Calculated properties

## ZnCa2N2 in I4/mmm, no. 139, (001) biaxial strain, ε = +1.6%
PET-MAD-S 1.6 (machine-learned potential) results
energy relative to the unstrained structure: 4.179 meV/atom
average of the two in-plane principal stresses (tension taken as positive): 2.525 GPa

## zincblende zinc sulfide in F-43m, no. 216, biaxially strained by +2% in the (001) plane, cell otherwise fixed
PET-OMAD-S (machine-learned potential) results
energy relative to the unstrained structure: 7.569 meV/atom
average of the two in-plane principal stresses (tension taken as positive): 3.027 GPa

## ordered Sn0.5Ge0.5 in F-43m, no. 216, biaxially strained by +1.6% in the (001) plane, cell otherwise fixed
MACE-MPA-0 (machine-learned potential) results
energy relative to the unstrained structure: 4.559 meV/atom
average of the two in-plane principal stresses (tension taken as positive): 1.498 GPa

## zincblende aluminum arsenide in F-43m, no. 216, ε_[001] = -1.6%, uniaxial
PBEsol results
energy relative to the unstrained structure: 1.306 meV/atom
uniaxial stress (tension positive): -1.094 GPa

## 3C-SiC in F-43m, +5.4% shear strain between [001] and [110]
PET-OMAD-S (machine-learned potential) results
energy relative to the unstrained structure: 21.01 meV/atom
shear stress: 12.12 GPa

## cubic boron arsenide in F-43m, no. 216, ε_[111] = +1.2%, uniaxial
PET-MAD-S 1.6 (machine-learned potential) results
energy relative to the unstrained structure: 1.833 meV/atom
uniaxial stress (tension positive): 3.597 GPa

## barium-I, ε_[111] = -1.2%, uniaxial
PET-MAD-S 1.6 (machine-learned potential) results
energy relative to the unstrained structure: 0.525 meV/atom
uniaxial stress (tension positive): -0.228 GPa

## zinc-blende GaAs in F-43m, -0.5% uniaxial strain along [110]
r2SCAN results
energy relative to the unstrained structure: 0.231 meV/atom
uniaxial stress (tension positive): -0.602 GPa

## BaCO3 (barium carbonate) in R3m, no. 160, uniaxial strain ∥ [0001]: +4.5%, transverse dimensions constant
MACE-MPA-0 (machine-learned potential) results
energy relative to the unstrained structure: 4.901 meV/atom
uniaxial stress (tension positive): 2.209 GPa

## AuScGe in P63mc, no. 186, (0001) biaxial strain, ε = -1.5%
PET-OMat-S (machine-learned potential) results
energy relative to the unstrained structure: 6.812 meV/atom
average of the two in-plane principal stresses (tension taken as positive): -3.896 GPa

## hexagonal sodium phosphide, (0001) biaxial strain, ε = -2%
PET-MAD-S 1.6 (machine-learned potential) results
energy relative to the unstrained structure: 4.603 meV/atom
average of the two in-plane principal stresses (tension taken as positive): -1.680 GPa

## rhombohedral antimony in R-3m, no. 166, uniaxial strain ∥ [1-100]: +1%, transverse dimensions constant
MACE-MPA-0 (machine-learned potential) results
remark: doubtful: it relaxed to a cell whose proportions differ from the given one's by over 8%
energy relative to the unstrained structure: 0.724 meV/atom
uniaxial stress (tension positive): 0.708 GPa

## NaZnSb (sodium zinc antimonide) in P4/nmm, no. 129, (001) biaxial strain, ε = -2%
PET-OMAD-S (machine-learned potential) results
energy relative to the unstrained structure: 4.740 meV/atom
average of the two in-plane principal stresses (tension taken as positive): -1.683 GPa

## CsCl-type ZnY, ε_[001] = +3%, uniaxial
MACE-MPA-0 (machine-learned potential) results
energy relative to the unstrained structure: 3.408 meV/atom
uniaxial stress (tension positive): 1.523 GPa

## ferroselite (iron diselenide), biaxially strained by +2.4% in the (100) plane, cell otherwise fixed
WC results
energy relative to the unstrained structure: 18.09 meV/atom
average of the two in-plane principal stresses (tension taken as positive): 7.266 GPa

## MoSi2-type Al2Os, (110) biaxial strain, ε = +1%
LDA results
energy relative to the unstrained structure: 3.780 meV/atom
average of the two in-plane principal stresses (tension taken as positive): 4.410 GPa

## zincblende gallium antimonide, biaxially strained by -3.6% in the (001) plane, cell otherwise fixed
PBE results
energy relative to the unstrained structure: 27.34 meV/atom
average of the two in-plane principal stresses (tension taken as positive): -4.397 GPa

## rocksalt titanium nitride in Fm-3m, no. 225, ε_[110] = -1.2%, uniaxial
MEAM (force field) results
energy relative to the unstrained structure: 2.165 meV/atom
uniaxial stress (tension positive): -6.106 GPa

## Na2Te in Fm-3m, -1.6% uniaxial strain along [110]
SCAN results
energy relative to the unstrained structure: 0.895 meV/atom
uniaxial stress (tension positive): -0.460 GPa

## TiSi3C4 in P-4m2, no. 115, (001) biaxial strain, ε = +2%
r2SCAN results
energy relative to the unstrained structure: 9.688 meV/atom
average of the two in-plane principal stresses (tension taken as positive): 7.161 GPa

## CuAu-ordered Ga0.5Al0.5As, (110) biaxial strain, ε = -1.2%
rev-vdW-DF2 results
energy relative to the unstrained structure: 2.356 meV/atom
average of the two in-plane principal stresses (tension taken as positive): -1.329 GPa

## antifluorite rubidium selenide, biaxially strained by +2.4% in the (001) plane, cell otherwise fixed
PET-MAD-S 1.6 (machine-learned potential) results
energy relative to the unstrained structure: 5.098 meV/atom
average of the two in-plane principal stresses (tension taken as positive): 0.757 GPa

## Ge5Si in P3m1, no. 156, biaxially strained by +2.25% in the (11-20) plane, cell otherwise fixed
PET-OMAD-S (machine-learned potential) results
energy relative to the unstrained structure: 11.23 meV/atom
average of the two in-plane principal stresses (tension taken as positive): 3.376 GPa

## low quartz (silica), (0001) biaxial strain, ε = -1.5%
PET-MAD-S 1.6 (machine-learned potential) results
energy relative to the unstrained structure: 1.641 meV/atom
average of the two in-plane principal stresses (tension taken as positive): -1.403 GPa